Calculated properties

The initial uptake of tetrakis(dimethylamido)hafnium after the inhibitor hexamethyldisilazane (100 Pa; a layer with a one-molecule gap in each cell wherever it stays) on clean Ru(0001) vs. amorphous HfO2 with 6.7 OH/nm² (under 10 Pa of precursor) was studied in transition-state theory on rev-vdW-DF2//r2SCAN+rVV10 (no better than guessing on published processes) (remark: this method missed its lab check on sticking probabilities; first steps on ideal surfaces, not a film's selectivity; one patch of a glass that a learned potential made; this approach missed its lab check on selectivity), where its log10 of the Ru(0001)/HfO2 uptake rate ratio at 150 °C equals 0.0, its log10 of the Ru(0001)/HfO2 uptake rate ratio at 250 °C equals 0.0 and its log10 of the Ru(0001)/HfO2 uptake rate ratio at 350 °C equals 0.2.